Simulation summary

CsAuS in Cmcm was studied in r²SCAN+rVV10, where its avg. Bader vol. (Cs) equals 35.7 Å³, its avg. Bader vol. (Au) equals 31.1 Å³ and its avg. Bader vol. (S) equals 29.9 Å³.